Computed values

According to GGA-PBEsol, the band of the symmetric C-H stretch of CH3 bonded to C (mixed with the symmetric C-H stretch of CH2 bonded to C and N; 2 modes per cell) at the reacting site after the step O-H* + SiMe3(NEt2) → O-SiMe2(NEt2)* + CH4 on low-cristobalite SiO2(101) (single-silanol coverage: 4.9 nm⁻²) (slab model with a cell area of 1.6 nm²) (remark: not checked against measurements; the product may have lower forms; rough, from few k-points) has a sum of the two in-plane components of the infrared intensity per cell of 5.9 km/mol. According to GGA-PBEsol, the band of the bend of SiH bonded to three Si (2 modes per cell) at the reacting site after the step Ge2H6(g) → Ge2H5* + H* (at neighbouring atoms of two dimers in one row (bare Si and bare Ge)) on (2×1) reconstruction of clean Si(001) (slab model with a cell area of 2.4 nm²) (remark: not checked against measurements; the product may have lower forms) has an IR intensity per cell with the field normal to the surface of 0.1 km/mol.